Simulation summary

At the PBEsol+DMFT level, Ni2CuAl3 (P-3m1) shows a largest lasting moment of a d shell in the paramagnet of 0.030 μB, a largest instantaneous moment of a d shell of 0.922 μB and a mass enhancement of the quasiparticles of 1.099.

At the PBEsol+DMFT level, BaRuAs (P4/nmm) (-2% equibiaxial strain in (001)) shows a largest lasting moment of a d shell in the paramagnet of 0.088 μB, a largest instantaneous moment of a d shell of 1.452 μB and a mass enhancement of the quasiparticles of 1.076.

According to PBEsol+DMFT, ZrTiPt₂Si₂ (P-4m2) (-2.4% equibiaxial strain in (100)) has a largest lasting moment of a d shell in the paramagnet of 0.049 μB and a largest instantaneous moment of a d shell of 1.566 μB.

According to PBEsol+DMFT, CuSeO₃ (P-1) (2 GPa) (remark: not the ground state) has a largest lasting moment of a d shell in the paramagnet of 0.872 μB and a largest instantaneous moment of a d shell of 0.947 μB.

According to PBEsol+DMFT, Fe4Ir (I4/m) (+3% uniaxial strain along [110]) has a largest lasting moment of a d shell in the paramagnet of 2.226 μB and a largest instantaneous moment of a d shell of 2.589 μB.

According to PBEsol+DMFT, TiMoReS₆ (Cm) (4.5 GPa) has a largest lasting moment of a d shell in the paramagnet of 0.094 μB, a largest instantaneous moment of a d shell of 1.736 μB and a mass enhancement of the quasiparticles of 1.105.

According to PBEsol+DMFT, Ni5SiAs (P4/mmm) (-0.5% uniaxial strain along [001]) has a largest lasting moment of a d shell in the paramagnet of 0.062 μB, a largest instantaneous moment of a d shell of 0.997 μB and a mass enhancement of the quasiparticles of 1.329.

According to PBEsol+DMFT, MgSc₃Ru₂ (P4/mmm) has a largest lasting moment of a d shell in the paramagnet of 0.049 μB, a largest instantaneous moment of a d shell of 1.430 μB and a mass enhancement of the quasiparticles of 1.028.

According to PBEsol+DMFT, LiFe2IO6 (R3) has a largest lasting moment of a d shell in the paramagnet of 4.702 μB and a largest instantaneous moment of a d shell of 4.730 μB.

At the PBEsol+DMFT level, AlRhNiZn (Imm2) shows a largest lasting moment of a d shell in the paramagnet of 0.075 μB, a largest instantaneous moment of a d shell of 1.067 μB and a mass enhancement of the quasiparticles of 1.190.

According to PBEsol+DMFT, TiSn2S6 (P-31m) has a largest lasting moment of a d shell in the paramagnet of 0.020 μB and a largest instantaneous moment of a d shell of 1.384 μB.

According to PBEsol+DMFT, TaNbMoRh (F-43m) has a largest lasting moment of a d shell in the paramagnet of 0.140 μB, a largest instantaneous moment of a d shell of 1.724 μB and a mass enhancement of the quasiparticles of 1.104.

According to PBEsol+DMFT, Fe₃Se (Cmcm) has a largest lasting moment of a d shell in the paramagnet of 2.546 μB and a largest instantaneous moment of a d shell of 2.763 μB.

According to PBEsol+DMFT, CrRh₂Sn (I4/mmm) (-1% axial strain in the [110] direction) has a largest lasting moment of a d shell in the paramagnet of 3.455 μB and a largest instantaneous moment of a d shell of 3.702 μB.

At the PBEsol+DMFT level, ErMnFe₄ (F-43m) shows a largest lasting moment of a d shell in the paramagnet of 3.571 μB and a largest instantaneous moment of a d shell of 3.725 μB.

According to PBEsol+DMFT, Sr₂CuO₃ (Immm) (+1.2% equibiaxial strain in (001)) has a largest lasting moment of a d shell in the paramagnet of 0.118 μB, a largest instantaneous moment of a d shell of 0.754 μB and a mass enhancement of the quasiparticles of 1.528.

According to PBEsol+DMFT, CuCrSe₂ (R3m) has a largest lasting moment of a d shell in the paramagnet of 3.299 μB and a largest instantaneous moment of a d shell of 3.517 μB.

At the PBEsol+DMFT level, TiS2 (Cm) shows a largest lasting moment of a d shell in the paramagnet of 0.033 μB and a largest instantaneous moment of a d shell of 1.450 μB.

According to PBEsol+DMFT, Fe₂Co (P-3m1) (+3% equibiaxial strain in (0001)) has a largest lasting moment of a d shell in the paramagnet of 2.370 μB and a largest instantaneous moment of a d shell of 2.656 μB.

According to PBEsol+DMFT, VMnSe₂ (P-4m2) has a largest lasting moment of a d shell in the paramagnet of 1.779 μB, a largest instantaneous moment of a d shell of 2.635 μB and a mass enhancement of the quasiparticles of 3.912.

At the PBEsol+DMFT level, TiNbCoSi2 (I-4m2) shows a largest lasting moment of a d shell in the paramagnet of 0.691 μB, a largest instantaneous moment of a d shell of 1.737 μB and a mass enhancement of the quasiparticles of 1.626.

According to PBEsol+DMFT, SrMn₂Sb₂ (P-3m1) (+2% (0001) biaxial strain, out-of-plane dimension fixed) (remark: not the ground state) has a largest lasting moment of a d shell in the paramagnet of 3.801 μB and a largest instantaneous moment of a d shell of 3.904 μB.

At the PBEsol+DMFT level, Cu₂CrS₄ (I-42m) shows a largest lasting moment of a d shell in the paramagnet of 0.074 μB and a largest instantaneous moment of a d shell of 1.846 μB.

At the PBEsol+DMFT level, Mn₃ZnS₂Te₂ (R3m) (remark: not the ground state) shows a largest lasting moment of a d shell in the paramagnet of 4.834 μB and a largest instantaneous moment of a d shell of 4.851 μB.

According to PBEsol+DMFT, MoFe₂Ni (P4/mmm) (2.5 GPa) has a largest lasting moment of a d shell in the paramagnet of 0.771 μB, a largest instantaneous moment of a d shell of 1.957 μB and a mass enhancement of the quasiparticles of 2.038.

According to PBEsol+DMFT, TaTiB₄ (P6/mmm) has a largest lasting moment of a d shell in the paramagnet of 0.074 μB, a largest instantaneous moment of a d shell of 1.556 μB and a mass enhancement of the quasiparticles of 1.049.

According to PBEsol+DMFT, TiZrTa₂Si₂ (I4mm) has a largest lasting moment of a d shell in the paramagnet of 0.094 μB, a largest instantaneous moment of a d shell of 1.614 μB and a mass enhancement of the quasiparticles of 1.051.

According to PBEsol+DMFT, FeGa₂ (Fm-3m) (remark: not the ground state) has a largest lasting moment of a d shell in the paramagnet of 0.964 μB, a largest instantaneous moment of a d shell of 1.903 μB and a mass enhancement of the quasiparticles of 2.303.

According to PBEsol+DMFT, Mo₂RuAl₃ (P6₃/mmc) (with the lattice vectors of Nb₂RuAl₃) has a largest lasting moment of a d shell in the paramagnet of 0.133 μB, a largest instantaneous moment of a d shell of 1.818 μB and a mass enhancement of the quasiparticles of 1.129.

At the PBEsol+DMFT level, Nb6CN5 (R32) shows a largest lasting moment of a d shell in the paramagnet of 0.069 μB, a largest instantaneous moment of a d shell of 1.589 μB and a mass enhancement of the quasiparticles of 1.083.

At the PBEsol+DMFT level, W₃MoSe₄Te₄ (Pmm2) shows a largest lasting moment of a d shell in the paramagnet of 0.076 μB and a largest instantaneous moment of a d shell of 1.766 μB.

According to PBEsol+DMFT, SrNiCuZn (R3m) has a largest lasting moment of a d shell in the paramagnet of 0.053 μB, a largest instantaneous moment of a d shell of 0.877 μB and a mass enhancement of the quasiparticles of 1.133.